Computed values

* Lu2InS [R-3m]: optB88-vdW (remark: doubtful: it includes the strain energy of another functional's geometry) formation energy per atom -1.2 eV atom⁻¹